Calculated properties

Q: What does transition-state theory on r²SCAN+rVV10 give for the etch step (*O)SiF3 + HF(g) + HF(g) → *OH + HF(g) + SiF4(g) (HF breaking the last Si-O back bond, with a second HF as the proton's relay; once the site has reacted with 2 HF) on SiO2 (amorphous, free surface OH: 1.4 nm⁻²) (at the silicon atom originally bound to fluorine at 1.56, 1.57 and 1.58 Å and to oxygen at 1.59 Å, with the 1.59 Å bond being cleaved, 1.45 nm² slab model) (remark: this method missed its lab check on barriers; a lower path may exist; one patch of a glass that a learned potential made; one site of one small amorphous model; the barrier may be largely the molecule's release from another site; the surface is metastable, as it has a lower form)?
A: The log10 of the rate constant in s⁻¹ for reaction from the adsorbed state at 25 °C is -9.7, the log10 of the rate constant in s⁻¹ for reaction from the adsorbed state at 250 °C is -0.3 and the log10 of the rate constant in s⁻¹ for reaction from the adsorbed state at 600 °C is 4.8.

Q: What does HISS give for Ag on Al's site in wurtzite AlN [P63mc] (net spin 1 μB at charge -1 and 0 μB at charge -2)?
A: The configuration coordinate displacement ΔQ for the -1/-2 transition is 1.76 amu^½ Å and the maximum atomic displacement between charge states -1 and -2 is 0.22 Å.

Q: What does r²SCAN+rVV10 give for the etch step (*Ge)2(*GeCl)SiCl + Cl(g) → (*Ge)(*GeCl)SiCl2 + *Ge• (Cl• breaking the Si-Ge back bond, from the Si side; Ge in place of three of the site's Si neighbours) on (2×1) Si(100) with Cl on every dimer atom, one each (1.18 nm² surface cell) (remark: without the halogen atom's spin-orbit coupling)?
A: The zero-point energy contribution to the adsorption energy prior to reaction is 0.01 eV.

Task: estimate the PBEsol + harmonic transition-state theory on rescaled r²SCAN geometries and vibrations result for one additional B atom incorporated in an amorphous Ti35Al15N50 matrix (averaged over cells, tunneling neglected) (remark: not checked against measurements; the glass itself settled at a site, which makes this unsure; the glass itself settled at a saddle, which makes this unsure; a most stable site has a host atom moved to another place, and a lower one may have been missed; a site's energy may be too low, if the glass itself settled; a cell of the glass isn't fully settled; the settled glass's own saddles weren't calculated, which makes the barrier unsure; for H in metallic glasses such barriers are mostly above the measured ones; a learned potential made the glass; may be off by several orders of magnitude).
Answer: log10 diffusivity (m²/s, 25 °C) -58.5, log10 diffusivity (m²/s, 100 °C) -48.1 and log10 diffusivity (m²/s, 400 °C) -29.6

Task: estimate the ωB97M-V//ωB97X-D3(BJ) result for the gas-phase oxidative addition RhH(PF3)3 + SiH4 → RhH2(SiH3)(PF3)3 (remark: this method missed its lab check on activation energies; a far lower saddle may exist).
Answer: H(TS) − ΣH(isolated starting reactants) at 298 K for step 2 of 2 on the singlet path -42.4 kJ/mol

Q: What does r²SCAN ΔSCF on HSE06 geometries give for an N atom (bonded to 1 N at 1.65 Å, 2 Si at 1.75 to 1.86 Å and 1 Ga at 2.10 Å; 3.4 Å from the defect's centre; 1.3 Å into the amorphous Si3N4 from the interface at the metal face (0001) of Al0.25Ga0.75N) at an N dangling bond (backed by two Si and one Al) with Se in place of the N (charge +2; 1.4 Å into the amorphous Si3N4 from the interface at the metal face (0001) of Al0.25Ga0.75N) in a stack of Si3N4 on the polar planes of Al0.25Ga0.75N (remark: atoms' shifts narrowly missed their lab check; one small model of the interface; includes a wider rearrangement of the stack; its carriers may lie in a trap of the stack's own; a bond of the stack has broken; a final state kept from drawing electrons into an empty level; includes this model's interface dipole)?
A: The shift in the nitrogen 1s core-electron binding energy from its mean inside the pristine Al0.25Ga0.75N is 2.59 eV.

Q: What does GGA-PBEsol give for C in an interstitial position in corundum (alumina) (q = -2)?
A: The on-site force constant of C along the softest direction is 18.7 eV/Å², the on-site force constant of C along the intermediate principal axis is 28.2 eV/Å² and the largest eigenvalue of the on-site force-constant matrix of C is 34.1 eV/Å².

Q: What does r²SCAN give for a Ga atom (bonded to 4 O; 3.22 Å from the defect) at interstitial H (charge -1; as H on metal; nearest metals In at 1.8 Å, In at 2.2 Å, In at 2.5 Å, Ga at 3.0 Å and Ga at 3.2 Å) in amorphous indium-gallium oxide (1:1 In:Ga) (remark: such values missed their lab check; a learned potential made the glass; usually not the lowest form at this charge; the sign means little, as η is near 1)?
A: The C_Q (e²qQ/h) of ⁷¹Ga is 13.8 MHz and the η (EFG) is 0.93.

Task: estimate the one-shot HSE06 on r²SCAN+rVV10 orbitals and geometries result for a freestanding anatase (I41/amd) TiO2 (101) slab with 6 cation layers (2×1 cell, bare, 1 Ge_Ti per 39 Å² cell, dopants in the second cation layer) (remark: not checked against measurements; the k-mesh can miss a band edge).
Answer: ionisation energy I for the face near the dopant sites 8.36 eV and VBM depth below the far-side vacuum level 8.40 eV

Task: estimate the G0W0@ωB97X-D3(BJ)//ωB97X-D3(BJ) result for gaseous Pt(OAc) (name: (acetato)platinum) (remark: not checked against measurements).
Answer: EB of occupied level 13 (numbered from the HOMO, degenerate levels grouped) 14.0 eV, EB of occupied level 14 (numbered from the HOMO, degenerate levels grouped) 14.5 eV, EB of occupied level 15 (numbered from the HOMO, degenerate levels grouped) 16.0 eV, EB of occupied level 16 (numbered from the HOMO, degenerate levels grouped) 16.2 eV, EB of occupied level 17 (numbered from the HOMO, degenerate levels grouped) 16.5 eV and EB of occupied level 18 (numbered from the HOMO, degenerate levels grouped) 18.3 eV

Task: estimate the rev-vdW-DF2//r²SCAN+rVV10 result for the reaction O-H* + TiCl4 → O-TiCl3* + HCl (first ligand exchange) on hydroxylated MgO(111) (bridging OH coverage 13.1 nm⁻²) (0.91 nm² surface cell) (remark: r2SCAN+rVV10 missed its lab check on barriers; a lower path may exist; the path was followed in a higher electronic state; the saddle may be that of another motion).
Answer: activation energy referenced to an intermediate 0.26 eV, transition state energy with respect to the isolated reactants -0.29 eV, reverse barrier from the adsorbed products 1.61 eV and overall reaction barrier, maximum energy rise from any state to a subsequent state, including product desorption 0.43 eV

Q: What does HSE06-D3//r²SCAN+rVV10 give for AlHMe2 adsorbed on bare monoclinic ZrO2(-111) (associative (non-dissociative) adsorption at 0.75 nm⁻²) (remark: not checked against measurements; counts from the monomer, though the vapour can be largely dimers)?
A: The E_ads (negative for stable adsorption) is -2.83 eV.

Q: What does HSE give for an O vacancy with 2 N in place of 2 O beside it near the interface of monoclinic HfO2(001) on amorphous SiO2 (defect depth 0.2 Å from interface 1, host m-HfO2) (remark: one site in one model; a metastable level; involves a charge at which two N have bonded as N2 or its anion; a nearby site is lower; a lower state of another sort isn't counted; the defect moves or rebonds away from this site; includes a wider rearrangement of the stack; this method missed its lab check)?
A: The trap energy above the monoclinic HfO2 valence band, +4/+3 transition is 1.98 eV.

Task: estimate the PBEsol ΔSCF on r²SCAN+rVV10 geometries result for a C atom (bonded to H and 2 C, and to Ir of the surface; one of 3 alike) of intact adsorbed CpH on Ir(111)-(2×2) with 0.25 ML of O in fcc sites (0.98 nm⁻² coverage) (remark: not checked against measurements; a bond of the surface opens).
Answer: core-level C 1s binding-energy shift (relative to C bonded to H and 2 C in gaseous CpH, a mean over 3 such atoms, after adding the adsorbate-free surface's work function) -0.66 eV

Q: What does GGA-PBEsol give for Ti adatom at a close-packed V(110) step (remark: the same calculation in r2SCAN+rVV10 missed its lab check on barriers)?
A: The activation energy for adatom hopping on the upper terrace is 0.141 eV, the edge-diffusion activation barrier at the lower step edge (hop mechanism) is 0.194 eV, the step-descent barrier by hopping, from the upper step edge is 1.151 eV, the Ehrlich-Schwoebel (ES) barrier, hopping mechanism, as descent saddle minus terrace saddle is 1.124 eV, the step-edge exchange barrier for downward transport, referenced to the adatom at the upper edge is 0.374 eV and the additional step-edge barrier for exchange descent, taken as descent saddle energy minus terrace saddle energy is 0.348 eV.

Task: estimate the r²SCAN+rVV10 result for tetragonal (P42/nmc) ZrO2 with Na on 6.25% of the cation sites and compensating vacancies on 4.69% of the O sites (stress-free, one quasi-random Zr30Na2O61 cell).
Answer: cell volume per cation 33.46 Å³